compound & functional & remark & reaction energy (each species adsorbed separately) [eV] \\
\hline
H2O* + F* → HF* + OH* on Mo(321) & optB88-vdW//rev-vdW-DF2 & not checked against measurements & 0.43 \\
AlCl* dissociation to Al* and Cl* on the Ru(0001) surface & optB88-vdW//rev-vdW-DF2 & this method puts whole depositions too far uphill & 0.19 \\